Crystal; Space group; Functional; Result
Zr2PtAuAl2; P-6m2; r2SCAN meta-GGA; "Al 3p electron count per atom (filled states) 2.5; centre of gravity of the occupied Al 3p states with respect to the Fermi energy -3.04 eV"
La2Fe2S5; Cmc21; r2SCAN meta-GGA; "La 5d electron count per atom (filled states) 1.8; La 4f electron count per atom (filled states) 0.2; La 4f-band center vs. VBM (occupied states) -2.35 eV; Fe 3d electron count per atom (filled states) 6.4; Fe 3d-band center vs. VBM (occupied states) -3.39 eV; S 3p electron count per atom (filled states) 4.8"
YCrGeO5; Pbam; r2SCAN+U; "Y 4d electron count per atom (filled states) 1.1; Y 4d-band center vs. VBM (occupied states) -3.82 eV; Cr 3d electron count per atom (filled states) 4.1; Cr 3d-band center vs. VBM (occupied states) -2.03 eV; Ge 4s electron count per atom (filled states) 0.6; Ge 4s-band center vs. VBM (occupied states) -8.49 eV"
Sr2Au3Bi; Fmmm; r2SCAN meta-GGA; "Au 5d electron count per atom (filled states) 9.8; centre of gravity of the occupied Au 5d states with respect to the Fermi energy -4.43 eV; Bi 6s electron count per atom (filled states) 1.9; centre of gravity of the occupied Bi 6s states with respect to the Fermi energy -11.14 eV; Bi 6p electron count per atom (filled states) 4.3; centre of gravity of the occupied Bi 6p states with respect to the Fermi energy -2.45 eV"
ZrTa4Ir5; P4/mmm; r2SCAN meta-GGA; "Zr 4d electron count per atom (filled states) 3.1; centre of gravity of the occupied Zr 4d states with respect to the Fermi energy -2.56 eV; Ta 5d electron count per atom (filled states) 3.9; centre of gravity of the occupied Ta 5d states with respect to the Fermi energy -3.06 eV; Ir 5d electron count per atom (filled states) 7.9; centre of gravity of the occupied Ir 5d states with respect to the Fermi energy -3.40 eV"
CaYCo4Ge4; P4/mmm; r2SCAN meta-GGA; "Y 4d electron count per atom (filled states) 2.2; centre of gravity of the occupied Y 4d states with respect to the Fermi energy -2.93 eV; Co 3d electron count per atom (filled states) 8.0; centre of gravity of the occupied Co 3d states with respect to the Fermi energy -2.01 eV; Ge 4s electron count per atom (filled states) 1.4; centre of gravity of the occupied Ge 4s states with respect to the Fermi energy -9.35 eV"
KPbYBr6; P-31c; r2SCAN+rVV10; "K 3p electron count per atom (filled states) 6.0; K 3p-band center vs. VBM (occupied states) -12.01 eV; Pb 6s electron count per atom (filled states) 2.0; Pb 6s-band center vs. VBM (occupied states) -6.02 eV; Pb 6p electron count per atom (filled states) 1.3; Y 4d electron count per atom (filled states) 1.6"
Ta14AuS2; R-3; r2SCAN meta-GGA; "Ta 5d electron count per atom (filled states) 4.0; centre of gravity of the occupied Ta 5d states with respect to the Fermi energy -2.22 eV; Au 5d electron count per atom (filled states) 9.3; centre of gravity of the occupied Au 5d states with respect to the Fermi energy -5.91 eV; S 3p electron count per atom (filled states) 4.2; centre of gravity of the occupied S 3p states with respect to the Fermi energy -6.96 eV"
Pd2AgSb2; C2/m; r2SCAN meta-GGA; "Pd 4d electron count per atom (filled states) 9.4; centre of gravity of the occupied Pd 4d states with respect to the Fermi energy -3.36 eV; Ag 4d electron count per atom (filled states) 9.8; centre of gravity of the occupied Ag 4d states with respect to the Fermi energy -5.06 eV; Sb 5s electron count per atom (filled states) 1.7; centre of gravity of the occupied Sb 5s states with respect to the Fermi energy -9.61 eV"
Ta2GaB; P63/mmc; r2SCAN meta-GGA; "Ta 5d electron count per atom (filled states) 3.9; centre of gravity of the occupied Ta 5d states with respect to the Fermi energy -2.85 eV; Ga 4s electron count per atom (filled states) 1.2; centre of gravity of the occupied Ga 4s states with respect to the Fermi energy -6.34 eV; Ga 4p electron count per atom (filled states) 2.2; centre of gravity of the occupied Ga 4p states with respect to the Fermi energy -2.93 eV"
NbRhPt2; P4/mmm; r2SCAN meta-GGA; "Nb 4d electron count per atom (filled states) 4.0; centre of gravity of the occupied Nb 4d states with respect to the Fermi energy -4.08 eV; Rh 4d electron count per atom (filled states) 8.3; centre of gravity of the occupied Rh 4d states with respect to the Fermi energy -3.23 eV; Pt 5d electron count per atom (filled states) 8.9; centre of gravity of the occupied Pt 5d states with respect to the Fermi energy -4.38 eV"
Ca2Pt2O7; Fd-3m; r2SCAN meta-GGA; "Pt 5d electron count per atom (filled states) 7.4; centre of gravity of the occupied Pt 5d states with respect to the Fermi energy -4.32 eV; O 2p electron count per atom (filled states) 5.0; centre of gravity of the occupied O 2p states with respect to the Fermi energy -2.85 eV"